formula & space group & theory & work function [eV] \\
\hline
Hf$_{2}$Ag(001) surface & I4/mcm, No. 140 & r2SCAN+rVV10 & 4.09 \\